DFT results

crystal; space group; system; theory; remark; result
hydroxylated monoclinic HfO2(001), with 7.6 bridging OH per nm²; -; "band of the bend of OH bonded to three Hf (mixed with the bend of OH bonded to two Hf; antisymmetric Hf-O stretch of O bonded to three Hf; the lower in wavenumber of 2 such; one mode per cell) at the reacting site after the step O-H* + HfCl4 → O-HfCl3* + HCl, 1.1 nm² cell"; r²SCAN+rVV10; "the product may have lower forms; less sure, as it couples to atoms that were held"; contribution of the assigned motion to the band 29 %
zinc-blende SiC (3C, F-43m) with 3.7% Te substitution on the Si sublattice (1.8×10²¹ dopants/cm³); -; periodic dopant array, charge state q = 0, cell fixed to the undoped r2SCAN lattice, local symmetry -43m, no SOC; r2SCAN; "the same calculation in HSE06 missed its lab check; another form is close in energy, and other methods may prefer it"; "rigid-band conductivity effective mass of the pure host at the same free-electron density 0.424 m0; unscreened plasma energy Ep for an equal density of conduction electrons in the frozen band structure of the undoped crystal 3.41 eV"
a-InGaZnO (In:Ga:Zn = 4:1:1); -; "Ga atom (bonded to 4 O; 2.07 Å from the defect) at an O vacancy (charge +2; the missing O was bonded to 3 In and 1 Ga; nearest metals Ga at 2.1 Å, In at 2.5 Å, In at 2.5 Å, In at 2.6 Å and Zn at 2.8 Å)"; r2SCAN; "such values missed their lab check; a learned potential made the glass; the sign means little, as η is near 1"; "C_Q(⁷¹Ga) 20.4 MHz; electric-field-gradient (EFG) asymmetry η 0.96"
gas-phase reaction SeHMe → SeH + Me; -; -; a collision-limit estimate on CCSD(T)//PBE0-D3(BJ); not checked against measurements; "common logarithm of an upper bound on the high-pressure-limit rate constant in s⁻¹ at 200 °C -12.0; common logarithm of an upper bound on the high-pressure-limit rate constant in s⁻¹ at 300 °C -6.9; common logarithm of an upper bound on the high-pressure-limit rate constant in s⁻¹ at 400 °C -3.4"
gaseous Nb(OEt)3⁺; -; doublet, cation of: triethoxoniobium; ωB97X-D3(BJ); -; "Hirshfeld partial charge on niobium 1.02 e; Hirshfeld charge on each ethoxo ligand -0.01 e; Hirshfeld spin population on the Nb atom 0.98; Hirshfeld spin population on each ethoxo ligand 0.01"
cristobalite-like germanium diselenide; I-42d; hydrogen dopant on a selenium site; DD-RSH-CAM; "a charge may not be stable; this method missed its lab check on levels"; "ZPL energy for electron capture by the 0 charge state 1.65 eV; reorganization energy for electron capture by the q = 0 defect 0.60 eV; mean energy of the phonons coupled to electron capture by a center of charge 0 20 meV; lower limit on the Huang–Rhys factor for electron capture by a center of charge 0 30.4; classical activation energy for non-radiative electron capture by a centre of charge 0 0.46 eV; free-to-bound emission peak (radiative electron capture, initial q = 0) 1.05 eV"
pristine (100) surface of TiN; -; "reaction C4H9S* + H2 → BuSH + H* at a full inhibitor layer of butanethiol (bound by BuSH → C4H9S* + ½ H2; 5.6 per nm²), 1.78 nm² periodic slab model"; rev-vdW-DF2//r²SCAN+rVV10; "r2SCAN+rVV10 missed its lab check on layers' densities and losses; a higher saddle may lie on the way; an unconfirmed saddle"; "energy of the transition state with respect to the separated reactants 0.69 eV; max ΔE‡ from a minimum on the path 0.23 eV"
silicon-I; -; manganese interstitial, charge 0, spin 3/2, about C3v symmetry, nucleus: Si with 4 Si at 2.35 to 2.36 Å, 5.94 Å from the atom with the most spin, mean of 3 alike; PBEsol on HSE06 geometries; the isotropic part lacks core polarization; "isotropic HFCC of ²⁹Si 2.73 MHz; ²⁹Si anisotropic HFCC A_aniso (A∥ = A_iso + 2A_aniso) -0.28 MHz"
bare Ru(0001) surface; -; "TiCl4 adsorbed on a full inhibitor layer of acetylacetone (enol) (bound by Hacac → C5H7O2* + ½ H2; 2.5 per nm²), lateral cell area 1.57 nm², under 10 Pa of gas"; transition-state theory on rev-vdW-DF2//r²SCAN+rVV10; "not checked against measurements; with estimated vibrations"; log10 θeq of the intact molecule at 250 °C, neglecting reactions -6.7
ordered Hf0.5Zr0.5O2; Pc; carbon dopant on an oxygen site, spin-1/2 center of approximate C1 symmetry in the +1 charge state, on the O site bonded to 2 Hf and 2 Zr (mean bond length 2.19 Å), polar o-phase, Hf and Zr ordered on alternate (001) planes; r²SCAN on HSE06 geometries; this charge is never the stable one; "spin population summed over all C atoms 0.64 electrons; spin population summed over all Hf atoms 0.10 electrons; spin population summed over all O atoms 0.26 electrons; spin population summed over all Zr atoms 0.00 electrons"
Cu-site Cl at the symmetric tilt grain boundary with (101) boundary plane and [010] tilt axis in θ-CuAl2; -; one impurity atom per 0.92 nm²; PBEsol; "not checked against measurements; a lower structure of the clean boundary exists"; change in ideal work of separation per segregant atom, Rice-Wang thermodynamic model, segregant at its most favourable site on either fracture surface (negative if embrittling) -2.81 eV
the gas-phase reaction Al(CH3CH(CH2)CH3)2(hfac) → AlH(CH3CH(CH2)CH3)(hfac) + CH3C(CH2)CH3; -; hfac: hexafluoroacetylacetonate; ωB97M-V//PBE0-D3(BJ); this method missed its lab check on main-group barriers; activation enthalpy at 298 K (one step) 187.6 kJ mol⁻¹
wurtzite Al0.67Sc0.33N with Y on 8.33% of the cation sites; -; (0001) film at 0% biaxial strain, one quasi-random Al28Sc16Y4N48 cell; PBEsol; the same calculation in r2SCAN+rVV10 missed its lab check; "εxx^∞ (x ⊥ c) 5.68; ε∞,∥ 5.95"
ZrO2 in the monoclinic P21/c phase, Ga substituting on 3.12% of cation sites and F on 1.56% of anion sites; -; stress-free, Zr31GaO63F SQS supercell, one configuration; r²SCAN+rVV10; not checked against measurements; "shortest cell edge in the pseudocubic setting 5.130 Å; intermediate pseudocubic lattice constant 5.213 Å; longest pseudocubic lattice parameter 5.308 Å"
β-phase Si3N4(0001) with surface group densities of 6.0 nm⁻² (NH2) and 6.0 nm⁻² (NH); -; "reaction N-H* + N-SiH2I* → (N)2SiH2* + HI (later ligand exchange; following N-H* + SiH2I2 → N-SiH2I* + HI; the grafted Si is bonded to one NH of the surface), 1.50 nm² simulation cell"; r²SCAN+rVV10; not checked against measurements; "reaction energy to the separated products 1.08 eV; surface reaction energy excluding product desorption 0.02 eV; product desorption energy 1.06 eV"
Pca2₁ HfO2 with La on 6.25% and Ta on 6.25% of the cation sites; -; (001) film with εxx = εyy = -2% in the film plane, one quasirandom Hf28La2Ta2O64 supercell, monodomain, index 1 for the long axis, index 3 for the polarization direction relative to fluorite; LDA; not checked against measurements; clamped-film piezoelectric coefficient d33,f along the film normal -2.76 pm/V
O3/α-cristobalite SiO2(101) with 4.9 F nm⁻²; -; associative (non-dissociative) adsorption at 0.61 nm⁻²; RPBE-D3//r²SCAN+rVV10; not checked against measurements; adsorption energy (negative if bound) -0.15 eV
2H-phase MoSe2 (P63/mmc) with 2.08% As-for-Se substitution (dopant concentration 6.7×10²⁰ cm⁻³); -; neutral dopants periodically arranged in the layered bulk, cell fixed to the undoped r2SCAN+rVV10 one, spin-orbit interaction omitted; r²SCAN on r²SCAN+rVV10 geometries; "the same calculation in HSE06 missed its lab check; the sampled k-points may miss some valleys"; "m*_opt (holes) 1.04 m0; unscreened free-carrier plasma energy 0.943 eV"
gaseous (1,3-cyclohexadiene)(methylcyclopentadienyl)iridium (Ir(MeCp)(chd)); -; "C atom (bonded to 2 H and 2 C; one of 2 alike), isolated molecule"; RPBE ΔSCF on r²SCAN+rVV10 geometries; its lab check passed, but lacked some of these elements; "vacuum-referenced C 1s core-level binding energy calibrated against one experimental peak 289.80 eV; EB(C 1s) − EB(C 1s of C bonded to 4 H in gas-phase CH4) -1.04 eV"
zinc-blende ZnSe; -; copper dopant on a zinc site; r²SCAN with HSE06 band edges + a polaron self-interaction correction; "such peaks were too low in GaN; this method missed its lab check on levels"; free-to-bound emission peak (radiative electron capture, initial q = 0) 1.09 eV
Pt adatom on Ta(110); -; -; r²SCAN+rVV10; -; "distance to the closest Ta atom at the transition state for the easiest surface hop 2.48 Å; zTS − z_top(clean) for the lowest-barrier hop 1.91 Å; net atomic charge from Bader analysis at the saddle of the easiest hop -1.02 e; absolute Hirshfeld spin moment of the adatom at the saddle point of the easiest hop 0.00 Bohr magnetons"
β-ZrF4(100); -; reaction Zr* + F* + Ga(NMe2)3(g) → Zr(NMe2)* + GaF(NMe2)2(g) at a top Zr atom (originally bonded to 6 F), 1.54 nm² cell; HSE06-D3(BJ)//r²SCAN+rVV10; not checked against measurements; reaction energy of ligand uptake -0.12 eV
InGaZnO4 quenched into the amorphous state at 270 K ps⁻¹; -; "O atom (bonded to 2 In and 1 Zn; 3.63 Å from the defect) at an O vacancy (charge +2; the missing O was bonded to 2 In and 1 Ga; nearest metals Ga at 1.9 Å, In at 2.4 Å, In at 2.6 Å, Ga at 3.5 Å and Ga at 3.5 Å)"; r2SCAN; "not checked against measurements; a learned potential made the glass; without the cell's charged background, about 0.2 eV higher per unit of positive charge; with the core hole its sign may differ"; "initial-state O 1s core-level shift (CLS) from the mean O binding energy in the defect-free film -0.07 eV; O 1s binding energy shift in the initial-state approximation, relative to the same atom without the defect 0.31 eV"
single Rh adatom on Rh(211) with O preadsorbed at 7.5 × 10¹⁴ atoms/cm²; -; periodic surface cell of 1.07 square nanometres; RPBE//rev-vdW-DF2; the same calculation in rev-vdW-DF2 missed its lab check on clean surfaces; "formation energy with solid elemental Rh as reference 0.47 eV; change in E_ads with respect to the pristine surface (positive = less strongly bound) 0.14 eV"